## film of Al(100) (Fm-3m) on Li3TaO4(001) (C2/c)
r2SCAN+rVV10 with HSE06 band edges results
remark: this method failed a lab check: a barrier's change between two metals on one substrate
n-type Schottky barrier: 1.68 eV
p-type Schottky barrier: 4.48 eV

## film of Co(10-11) (P63/mmc) on Ca2Si(100) (Pnma)
r2SCAN+rVV10 with HSE06 band edges results
remark: this method failed a lab check: a barrier's change between two metals on one substrate
n-type Schottky barrier: -0.0100 eV
p-type Schottky barrier: 0.686 eV

## Fe(110) on polar orthorhombic hafnia-type HfO2(210)
r2SCAN+rVV10 with HSE06 band edges results
n-type Schottky barrier: 2.28 eV

## Fe(110) on Ga2O3(010) (β-gallia structure)
r2SCAN+rVV10 with HSE06 band edges results
n-type Schottky barrier: 0.895 eV